Simulation summary

1. α-quartz SiO2, C substitutional on O (C_O), charge -1, C1 symmetry, atom: the defect's C, with 2 Si as neighbours: r2SCAN Si–C–Si valence angle 127 degrees
2. decomposition AlF3* → AlF2* + F* over Al-terminated γ-TiAl(110): harmonic transition-state theory on RPBE//rev-vdW-DF2 log10 k_fwd (s⁻¹) at 200 °C 6.0, log10 k_fwd (s⁻¹) at 300 °C 7.3, log10 k_fwd (s⁻¹) at 400 °C 8.2, log₁₀(k_−1/s⁻¹), reverse step, per site with θ = 1 for each reacting adsorbate, T = 300 °C 11.4, log10 of the reaction probability per gas-surface collision at 300 °C 0.0
3. LuOs2Si2 (space group I4/mmm), (111) single crystal, in-plane transport perpendicular to [1-10], fully diffuse surface scattering (p = 0): r²SCAN + a Boltzmann size-effect model (remark: not checked against measurements; its bulk resistivity comes from a calculation that missed its lab check) ρ(295 K) of a square wire, w = h = 5 nm 34.7 μΩ cm, ρ(295 K) of a square wire, w = h = 10 nm 25.9 μΩ cm, ρ(295 K) of a square wire, w = h = 20 nm 21.6 μΩ cm
4. supported Mo_5 cluster on hydroxylated α-Al2O3(0001) at a bridging-OH density of 15.3 nm⁻², adsorbed without reacting with the surface: r²SCAN+rVV10 (remark: this method missed its lab check; rests on an intact structure that is metastable against reacting with the surface; the flat form may be barely stable, or a saddle; its magnetic state differs between methods; the flat form isn't level) energy of the heaped or upright form less the flat-lying form -2.07 eV
5. Si(111) with a full layer of H, one on each top Si atom, etch step (*Si)GeI3 + HF(g) → *SiH + GeI3F(g) (HF breaking the last Ge-Si back bond), 1.15 nm² surface cell: r²SCAN+rVV10 r(Ge-F) at the TS, bond formed 2.01 angstrom, r(Si-H) at the TS, bond formed 1.73 angstrom, F-H separation at the saddle point (bond broken in the reaction) 1.31 angstrom, Ge-Si separation at the saddle point (bond broken in the reaction) 3.02 angstrom, lower bound on the barrier's imaginary frequency along the reaction coordinate at the transition state 1080 cm⁻¹
6. K + La system (two neutral atoms in free space), state: lowest found, energy reference: free atoms: scalar-relativistic MP2 (remark: not checked against measurements) interatomic potential energy U(r) at r = 1 Å 184.5 eV, interatomic potential energy U(r) at r = 1.1 Å 126.1 eV, interatomic potential energy U(r) at r = 1.2 Å 86.91 eV, interatomic potential energy U(r) at r = 1.3 Å 61.71 eV, interatomic potential energy U(r) at r = 1.4 Å 44.10 eV, interatomic potential energy U(r) at r = 1.5 Å 31.89 eV
7. gas-phase protolysis Pt(CH3)2(cod) + N2H4 → Pt(NH2NH)(CH3)(cod) + CH4, cod: 1,5-cyclooctadiene: ωB97X-D3(BJ) reaction entropy ΔS_r (298 K, 1 bar) -28.3 J/(mol K), zero-point vibrational energy contribution to the heat of reaction -3.5 kJ/mol
8. MnP-type PdGe (space group Pnma), r2SCAN structure, axes b < a < c: PBEsol + Boltzmann transport with a constant mean free path (remark: the same calculation in r2SCAN missed its lab check; a component's sign depends on the scattering that is assumed) initial slope dρ_H/dB of the ordinary Hall resistivity for B ∥ a at 295 K (negative if electron-like) -0.657 ×10⁻¹⁰ m³/C, initial slope dρ_H/dB of the ordinary Hall resistivity for B ∥ b at 295 K (negative if electron-like) -2.80 ×10⁻¹⁰ m³/C, low-field ordinary R_H (295 K, H ∥ c) -0.115 ×10⁻¹⁰ m³/C, orientationally averaged weak-field ordinary Hall coefficient at 295 K -1.19 ×10⁻¹⁰ m³/C
9. gaseous Al(C3H9As)Br3 (C3H9As has SMILES C[As](C)C), from the crystal with space group P21/m, 2 formula units per primitive cell, hypothetical packing copied from the Ga analogue: rev-vdW-DF2 molecular dipole moment 7.23 D, harmonic wavenumber of the lowest-frequency vibrational mode 20 cm⁻¹, mean Al-Br bond length 2.292 angstrom, mean Al-As bond length 2.512 angstrom
10. the gas-phase reaction Al(Me-amd)(C2H5)2 → Al(Me-amd)(C2H5) + C2H5, Me-amd: N,N'-dimethylacetamidinate: a collision-limit estimate on CCSD(T)//PBE0-D3(BJ) with Lindemann falloff (remark: not checked against measurements) log10(k_max / s⁻¹) at 300 °C in 100 Pa N2, with k_max an upper bound on the rate constant -10.0
11. Si2N2O (space group Cmc21), vacancy of Si next to interstitial H, charge -2, spin 1/2, about C1 symmetry, nucleus: Si with 3 N at 1.63 to 1.77 Å and 1 O at 1.67 Å, 4.58 Å from the atom with the most spin: HSE06 (remark: the isotropic part lacks core polarization) eigenvalue of A(²⁹Si) closest to zero -5.95 MHz, ²⁹Si principal hyperfine coupling constant (intermediate in magnitude) -6.11 MHz, silicon-29 hyperfine interaction along the principal axis of strongest coupling -8.57 MHz
12. hydroxylated (-111) surface of monoclinic ZrO2, with 4.5 bridging OH groups per nm², H2O adsorbed on a full inhibitor layer of aniline (bound by aniline + OH* → C6H6N* + H2O; 2.3 per nm²), 1.33 nm² supercell: r²SCAN+rVV10 dipole moment change per cell upon adsorption (positive end outward = positive) 0.20 e Å, ZPVE contribution to the adsorption energy 0.12 eV, ΔS_ads (harmonic, 250 °C, 1 bar) -147 J/(mol K)
13. amorphous In-Zn oxide (In:Zn = 5:1), In atom (with a share of the trapped electrons; neighbours O at 2.19, 2.20, 2.27, 2.40 and 2.57 Å; nearest metal In at 2.99 Å; 1.76 Å from the defect) at an O vacancy (charge 0; the missing O was bonded to 4 In; nearest metals In at 1.8 Å, In at 2.0 Å, In at 2.8 Å, In at 2.8 Å and In at 3.7 Å): r2SCAN (remark: not checked against measurements; a learned potential made the glass; the structure isn't a minimum in HSE06; it may ionize in a larger cell; includes a lasting rearrangement of the glass; with the core hole its sign may differ) In 1s binding energy shift in the initial-state approximation, relative to the In mean in the pristine film 0.51 eV, initial-state chemical shift of the In 1s XPS binding energy from the same atom's defect-free value 0.15 eV
14. interstitial hydrogen in amorphous indium tin oxide (In:Sn = 9:1), independent structural model 5 with 153 atoms: HSE06 (remark: a learned potential made the glass; the activation energy is too high, to judge by measurements) macroscopic migration barrier, highest saddle on the easiest long-range path minus deepest-site energy, q = +1 1.07 eV
15. interstitial hydrogen in amorphous indium zinc oxide (In:Zn = 1:3), simulation cell of 153 atoms, sample ID 3, Fermi level at the conduction band bottom, energies vs. ½H2: r2SCAN (remark: a learned potential made the glass; not checked against measurements; the trap may ionise in a larger cell) energy of formation at the most favourable site as a hydroxyl group with two neighbouring trapped electrons (charge -1) 0.89 eV
16. reaction Mo((CH3)3CN)2(N(CH3)2)* → Mo((CH3)3CN)(N(CH3)2)* + (CH3)3CN* on Mo(111): rev-vdW-DF2 (remark: this method puts whole depositions too far uphill) ΔE_r (each adsorbed species calculated separately) -0.59 eV
17. surface reaction CCCHCHCHCHCHO* + O* ⟶ CCCHCHCHCHCO* + OH* on the Cu(111) slab: non-spin-polarized r²SCAN+rVV10//rev-vdW-DF2 in VASP (remark: the same calculation in rev-vdW-DF2 missed its lab check; these minima needn't be the lowest) forward energy barrier measured from the nearest reactant-side minimum along the reaction path 1.387 eV, activation energy for the back reaction from the local minimum just after the saddle point 0.596 eV
18. a-InGaZnO4 (low density, 5.53 g/cc), Ga atom (neighbours O at 1.83, 1.83 and 1.86 Å; H at 1.67 Å; nearest metal In at 3.02 Å; 1.67 Å from the defect) at an O vacancy holding one H (charge +1; as H on metal; the missing O was bonded to 2 In, 1 Ga and 1 Zn; nearest metals Ga at 1.7 Å, Zn at 2.0 Å, In at 2.6 Å, In at 2.9 Å and Ga at 3.2 Å): r2SCAN (remark: not checked against measurements; a learned potential made the glass; without the cell's charged background, about 0.2 eV higher per unit of positive charge; with the core hole its sign may differ) Ga 1s binding energy shift in the initial-state approximation, relative to the Ga mean in the pristine film 0.78 eV, initial-state chemical shift of the Ga 1s XPS binding energy from the same atom's defect-free value 0.51 eV
19. gas-phase dissociative electron attachment e⁻ + AlMe2(nBu) → AlMe2 + nBu⁻: B2GP-PLYP-D3(BJ)//ωB97X-D3(BJ) (remark: not checked against measurements) 0 K thermochemical limit for the reaction 3.39 eV
20. Al–N(CH3)2 bond scission in Al(N(CH3)2)2Cl* yielding Al(N(CH3)2)Cl* and N(CH3)2* on the Al/Ni-terminated NiAl(110) slab: harmonic transition-state theory on rev-vdW-DF2 (remark: this method missed its lab check on barriers; close to its periodic image, so may depend on the cell's size) log10 k_fwd (s⁻¹) at 200 °C 5.7, log10 k_fwd (s⁻¹) at 300 °C 7.1, log10 k_fwd (s⁻¹) at 400 °C 8.1, log₁₀(k_−1/s⁻¹), reverse step, per site with θ = 1 for each reacting adsorbate, T = 300 °C 10.9, log10 of the reaction probability per gas-surface collision at 300 °C 0.0
21. amorphous In-Ga-Zn oxide (In:Ga:Zn = 2:2:1), O atom (bonded to 1 In and 2 Ga; 2.33 Å from the defect) at interstitial H (charge +1; as a hydroxyl; nearest metals Ga at 2.5 Å, In at 2.7 Å, Ga at 2.8 Å, Zn at 2.8 Å and In at 2.9 Å): HSE06 on r²SCAN geometries (remark: such values missed their lab check; a learned potential made the glass; the sign means little, as η is near 1) NQCC C_Q for ¹⁷O -5.06 MHz
22. β-Si3N4(0001) with NH2 and NH coverages of 6.0 and 6.0 nm⁻², band of the scissor of NH2 bonded to Si (2 modes per cell) at the reacting site before the step N-H* + SiMe3Cl → N-SiMe2Cl* + CH4, cell area 1.5 nm²: HSE06-D3(BJ) (remark: not checked against measurements) I_IR per cell (E ⊥ surface) 61 km/mol
23. missing O atom near the interface of amorphous HfO2 with amorphous In2O3, 6.5 Å into the amorphous In2O3 from interface 1, total charge 0, reaction: the O vacancy + H2 → 2 H on its cations: r²SCAN + harmonic transition-state theory (remark: one path at one site in one model; more than one step, with one saddle converged; only H's modes are counted; no tunnelling; not checked against measurements) factor by which the reverse reaction is faster with hydrogen than with deuterium at 125 °C 2.4, factor by which the reverse reaction is faster with hydrogen than with deuterium at 400 °C 1.8
24. amorphous multicomponent oxide with In, Ga and Zn cations in a mole ratio of 2:1:2, O atom (bonded to 2 In and 1 Ga; to 2 In, 1 Ga and 1 Zn without the defect; 1.70 Å from the defect) at interstitial H (charge +1; as a hydroxyl; nearest metals Ga at 2.3 Å, Ga at 2.5 Å, Zn at 2.7 Å, Ga at 3.3 Å and In at 3.3 Å): LAK on r²SCAN geometries (remark: such values missed their lab check; a learned potential made the glass; includes a lasting rearrangement of the glass) NQCC C_Q for ¹⁷O -2.58 MHz